Calculated properties

HSE06 predicts that the point defect Gd<sub>Ga</sub> in tetragonal ordered Ga<sub>0.5</sub>Al<sub>0.5</sub>Sb in P-4m2 (an ordered alloy, with the pure elements as reservoirs) (remark: the guest's 4f shell is frozen; not checked against measurements) has a defect formation energy with E<sub>F</sub> halfway between the VBM and CBM of -0.04 eV, a ground-state defect charge for E<sub>F</sub> − E<sub>V</sub> = E<sub>g</sub>/2 of 0.00 e and a charge-state 0 formation energy (E<sub>F</sub> at the VB maximum) of -0.04 eV.

PBE0-D3(BJ) on r2SCAN+rVV10 geometries gives one N2 molecule in amorphous Zr2Al2O7 (at one cell's bottleneck, in a ring of 3 Al, 2 Zr and 5 O atoms, centred 0.52 Å from the nearest atom of the undisturbed glass, closest contact N to O 2.16 Å) (remark: not checked against measurements; a learned potential made the glass; bonds of the glass change; for the intact gas, which may also react with the glass) a permeation barrier (highest point on the lowest-barrier path through the glass, relative to the free gas) of 4.15 eV and a migration energy E<sub>m</sub> (deepest site to the peak of the lowest-barrier path across the glass) of 3.18 eV.

ωB97M-V//ωB97X-D3(BJ) predicts that the gas-phase protolysis SiH3N(CH3)2 + (CH3)3CNH2 → SiH3NHC(CH3)3 + HN(CH3)2 has an Eckart tunneling coefficient of the highest-lying transition state at 100 °C of 3.8, an Eckart tunneling coefficient of the highest-lying transition state at 200 °C of 2.1, an Eckart tunneling coefficient of the highest-lying transition state at 300 °C of 1.7 and an Eckart tunneling coefficient of the highest-lying transition state at 400 °C of 1.4.

r2SCAN gives an O atom (bonded to 1 In, 1 Ga and 1 Zn; 2.49 Å from the defect) at an O vacancy with one H 2.1 Å away (charge -1; as H on metal; the missing O was bonded to 2 In and 1 Ga; the metals nearest to the vacant site are Ga at 1.5 Å, In at 1.7 Å, In at 2.3 Å, Ga at 3.8 Å and In at 3.9 Å) in amorphous indium gallium zinc oxide with an atomic ratio of In:Ga:Zn = 2:1:1 (remark: not checked against measurements; a learned potential made the glass; metals trap two of the electrons, and in HSE06 such forms are almost never as stable as charge +1; without the cell's charged background, about 0.2 eV higher per unit of positive charge; with the core hole its sign may differ) an initial-state O 1s core-level binding energy shift relative to the O average in the defect-free film of -0.07 eV and a defect-induced initial-state shift in the O 1s binding energy of the same atom of 0.06 eV.

HSE06 on r2SCAN+rVV10 geometries predicts that MoS<sub>2</sub> (2H polytype, P63/mmc) containing 5.8×10²⁰ V atoms per cm³ on 3.12% of its Mo lattice sites (bulk layered crystal, periodic array of neutral dopants, at the undoped r2SCAN+rVV10 lattice, no spin-orbit coupling) (remark: not checked against measurements) has a v<sub>doped</sub>/v<sub>undoped</sub> (band velocity at the Fermi surface, supercell folding corrected) of 1.02, a spectral weight retained by the unfolded band at E<sub>F</sub> of 82 %, a V band character at E<sub>F</sub> of 8.8 % and a wavefunction weight of the undoped band on the replaced atom at k<sub>F</sub> of 2.1 %.

RPBE//r2SCAN+rVV10 gives the etch step CF4(g) → CF3 (near the surface, with no covalent bond to it) + F (on 3 Co) (CF4 breaking its C-F bond) on bare Co(0001) (0.84 nm² cell) (remark: not checked against measurements) an activation energy from the adsorbed state of 1.66 eV, a transition-state energy relative to the separated reactants of 1.82 eV, an activation energy of the reverse reaction of 0.30 eV and an overall barrier height, max(E<sub>j</sub> − E<sub>i</sub>) for state j after state i of 1.82 eV.

HSE06 gives an O vacancy with added 2 H near the interface of amorphous HfO<sub>2</sub> on amorphous SiO<sub>2</sub> (model 2) (1.0 Å into the amorphous HfO2 from interface 1) (remark: one site in one model; a lower structure may be missing; not checked against measurements) an energy required to remove 2 H as free atoms, with the charge staying at +2 of 4.92 eV.

rev-vdW-DF2 on r2SCAN+rVV10 geometries predicts that one B atom on free-standing monolayer h-BN with a 21.8° tilt boundary of pentagons and heptagons, with B-B bonds (the relaxed defect's two sides differ, and one is called the upper) (remark: r2SCAN+rVV10 missed the one such barrier measured; bonds of the sheet break open; the top is no saddle, but the path's highest minimum; changing places with one of the sheet's atoms may be far easier; partly strain, at r2SCAN+rVV10's lattice constant) has a relative energy ΔE at the permeation TS (vs. free atom) of -2.05 eV and a saddle-point energy for passage through the sheet, relative to the pristine-sheet adatom of -1.39 eV.